Simulation summary

compound; space group; functional; mean electron effective mass [m_e]
SnWO5; Pmn21; RPBE; 0.88
thortveitite-type zinc pyrophosphate; -; PBE; 0.41
Cu2InAlO4; No. 44; PBEsol; 0.54
Ca3Pb3Nb4S16; C2/m; PBEsol; 0.82